Computed values

DFT (PBEsol) run on Al₅InP₆ (010) [Cm], 17.6 Å thin film finished: surface energy γ = 0.99 J m⁻²
DFT (PBEsol) run on Hf₂ZrTiO₈ [Pm], indium substitutional on hafnium (site 1 of 2), 1/4 substitution finished: lattice parameter along the a axis = 5.735 Å, length of lattice vector b = 3.409 Å, unit cell dimension c = 7.331 Å, average of the 7 shortest interatomic distances from the doping site = 2.211 Å, volume change per atom = 1.205 %
DFT (PBEsol) run on HfSnSiGeO₈ [I4̄m2] finished: computed electronic band gap = 2.26 eV
PBE+D3(BJ) run on ZrSSe [P3m1], isolated sheet, 2-layer stack finished: E_vac − E_CBM = 5.21 eV
PET-MAD-S 1.6 (machine-learned potential) run on Ge₄SnSiN₈ [I4̄] finished: polycrystalline shear modulus in the Voigt-Reuss-Hill approximation = 99.88 GPa, E_Hill = 257.5 GPa, maximum zone-centre vibrational frequency of the computational cell = 871.2 cm-1, Ge₂SiN₄–Ge₂SnN₄ mixing energy (I4̄2d endmembers as reference) = 52.15 meV/atom, Poisson's ratio ν_H in the Hill approximation = 0.289, hardness (Vickers, empirical estimate) = 15.08 GPa
DFT (PBE) run on MnP-type PdSi (100), 11.1 Å thin film (remark: doubtful: it includes the strain energy of another functional's geometry) finished: surface energy γ = 1.50 J m⁻²
HSE06@PBE run on In₂GaSe₃ [Cm] finished: computed electronic band gap = 0.95 eV
LAK run on NaNCO [R3m], (11-20) surface, 5.2 Å film finished: E_vac − E_CBM = 1.33 eV
optB88-vdW run on ThCr₂Si₂ [I4/mmm], zirconium substitutional on thorium, 1/5 substitution finished: electronic density of states near the Fermi level (within about 0.4 eV) = 0.827 states/eV per atom, M_tot per cell = 0.000 Bohr magnetons, largest local spin magnetic moment μ_spin = 2.086 Bohr magnetons
DFT (PBEsol) run on InGaP2 [P3m1], neutral Ga-on-In antisite, 36-atom cell finished: computed maximum bandgap in the neighbourhood of the Fermi energy = 0.647 eV, computed energy of the lowest unoccupied state relative to the highest occupied state = 0.647 eV; vs lab value: InGaP2 (phase not stated): band gap 1.83 eV (p-type layer in tandem cell)
DFT (PBE) run on ordered In₀.₄Al₀.₆Sb [Cm], neutral indium vacancy (site 1 of 2), 30-atom supercell (remark: doubtful: the moment doesn't fit the electron count, so bands are partly filled on this k-mesh) finished: M_tot per cell = 0.772 Bohr magnetons, largest local spin magnetic moment μ_spin = 0.093 Bohr magnetons
rev-vdW-DF2 run on Ni₂SbPS₆ [P31m] (remark: doubtful: the moment doesn't fit the electron count, so bands are partly filled on this k-mesh) finished: largest local spin magnetic moment μ_spin = 0.552 Bohr magnetons
DFT-LDA run on MoSi2-type Hf₂Cu [I4/mmm] finished: formation energy from the elements = -0.17 eV/atom
PBE0@PBE run on MgSiN₂ (112̄0) [P3m1], 7.8 Å thin film finished: ionisation energy = 6.11 eV
DFT (PBE) run on BeCd2SSe2 [Imm2], (010) surface, 6.1 Å film finished: surface energy γ = 0.37 J m⁻²
DFT (r2SCAN) run on Heusler Ni₂MnSn finished: net magnetization = 1.11 Bohr magnetons per atom; vs lab value: saturation moment per atom 1.05 μB (L21, spontaneous magnetisation at 4.2 or 5 K)